DFT results

With MACE-MPA-0 (machine-learned potential), we obtain for an YPd3Au4(1 0 0) slab (I4/mmm) (4.1 Å thick) a surface energy per unit area of 1.04 J m⁻².

With r2SCAN, we obtain for a Cu-on-Co substitution (Cu_Co) (next to 12 Co) in Co7Pt (Fm-3m) (substituted fraction x = 1/28) an electronic density of states near the Fermi level (within about 0.4 eV) of 0.819 states/eV per atom, a degree of spin polarisation around EF of -69.93 %, a total spin moment per cell of 52.87 Bohr magnetons and a largest on-site spin moment of 2.007 Bohr magnetons.

With r2SCAN, we obtain for the neutral N vacancy (V_N) (next to 3 Ge and 1 Si) in ordered Sn0.5Ge2Si0.5N4 (F-43m) (28-atom host supercell, chemical potentials taken from the elemental phases) a formation enthalpy of 3.63 eV.

With r2SCAN+SOC, we obtain for a Ta6Zn7(10-11) slab (R-3m) (8.5 Å thick) an electronic density of states near the Fermi level (within about 0.2 eV) of 0.862 states/eV per atom.

With PBEsol, we obtain for a (101)-cut slab of Fe8N (t ≈ 8 Å, outermost Fe atoms replaced with Al) a net spin moment of 1.69 Bohr magnetons per atom.

Calculations on Nb3C (Pmmn) with HSE06 yield a theoretical E_gap of 0.00 eV.

With HISS, we obtain for an YLuO3(0001) slab (R-3) (9.9 Å thick) a theoretical E_gap of 4.13 eV.

With HSE06, we obtain for Zn substituting for Al (site 1 of 3) in GaAl5As6 (C222) (1 in 10) a theoretical largest eigenvalue gap in the neighborhood of the Fermi level of 1.884 eV and a theoretical gap between the highest occupied and lowest unoccupied levels of 0.000 eV.

Calculations on a Zr4N3(1 0 0) slab (I4/mmm) (6.8 Å thick) with HSEsol yield an electronic density of states near the Fermi level (within about 0.2 eV) of 0.358 states/eV per atom.

Calculations on ordered Ba0.25Sr0.75S (P4/mmm) with BEEF-vdW (remark: doubtful: it includes the strain energy of another functional's geometry) yield a ΔHf of -2.27 eV per atom.

With HSE06, we obtain for pentatantalum trisilicide (Fmmm) an electronic density of states near the Fermi level (within about 0.4 eV) of 0.296 states/eV per atom.

Calculations on Pd2Ag7 (P-31m) with PET-OMat-S (machine-learned potential) yield a c44 of 25.57 GPa, a Poisson's ratio (Hill) of 0.365, a polycrystalline longitudinal elastic wave velocity vl of 3.675 km/s, a polycrystalline transverse sound velocity of 1.695 km/s and a Debye temperature ΘD from the average sound velocity of 220.5 K.

Calculations on a Sn-on-Al substitution (Sn_Al) in fluorite-type purple gold (substituted fraction x = 1/16) with PBEsol+D3 yield an electronic density of states near the Fermi level (within about 0.4 eV) of 0.271 states/eV per atom.

Calculations on an Ag-on-Pt substitution (Ag_Pt) in PtAu3 (P-6m2) (substituted fraction x = 1/9) with HSE06 (remark: doubtful) yield a substitution energy of 0.10 eV.

With optPBE-vdW, we obtain for Zr3RhGa5 (P31m) an electronic density of states near the Fermi level (within about 0.4 eV) of 0.425 states/eV per atom.

With PBEsol, we obtain for ordered In0.6Ga0.4As0.3P0.3Sb0.4 (C222) (remark: doubtful: it relaxed to a cell whose proportions differ from the given one's by over 8%) a mixing energy relative to In3Ga2As3Sb2 and In3Ga2P3Sb2 in the I-4m2 structure of -0.479 meV per atom.